formula  space group  theory  result
rhombohedral bismuth niobium selenide (BiNbSe2)  R-3m  DFT (r2SCAN)  DOS at the Fermi level 0.54 per eV per atom
monoclinic sodium calcium plutonium telluride (NaCa2PuTe4)  P2/m  r2SCAN+rVV10  largest sphere-integrated spin magnetic moment 4.97 μ_B
cubic NbCoZn2 intermetallic  F-43m  DFT (r2SCAN)  d ln M/d ln V 4.66; bulk modulus 151 GPa
tetragonal cesium rubidium tin chloride (CsRbSnCl4)  I4mm  r2SCAN+rVV10  me* 0.37 m0